First-principles data

Calculations on a surface Ta atom (bonded to H and 10 Ta, and to 2 C of the adsorbate; 0.1 Å above the adsorbate-free surface's top heavy atom) beside intact adsorbed acetylacetone (enol) on pristine tantalum (110) substrate (surface coverage 0.81 nm⁻²) with RPBE ΔSCF on r²SCAN+rVV10 geometries (remark: its lab check passed, but had no case like this) yield a BE(Ta 4f7/2) relative to the Fermi edge with single-line experimental calibration of 22.14 eV and a Ta 4f7/2 binding energy shift relative to the substrate peak of 0.57 eV. With r²SCAN ΔSCF on r²SCAN+rVV10 geometries, we obtain for a surface Ta atom (bonded to 5 N and H; 0.7 Å below the adsorbate-free surface's top heavy atom) beside intact adsorbed Ta(NMe2)5 on bare cubic TaN(100), distorted (coverage 0.65 per nm²) (remark: its lab check passed, but had no case like this; the thin slab distorts; the surface is metastable, as it has a lower form; partly dissociated, with a bond stretched by over 18%; the slab is probably too thin, so it may be 0.4 eV off; its calibration, in a metal, may not carry over) a BE(Ta 4f7/2) relative to the Fermi edge with single-line experimental calibration of 23.96 eV.